{"compound": "Ge1 Pd6 Si2", "space_group": "P-6", "method": "PW91", "remark": "doubtful: it includes the strain energy of another functional's geometry", "enthalpy of mixing ΔH_mix from the P-62m end members Pd₂Ge and Pd₂Si [meV atom⁻¹]": -13.29}
{"compound": "Pd6SiGe2", "space_group": "P-6", "method": "DFT-r2SCAN", "remark": "doubtful: it includes the strain energy of another functional's geometry", "enthalpy of mixing ΔH_mix from the P-62m end members Pd₂Ge and Pd₂Si [meV atom⁻¹]": 4.589}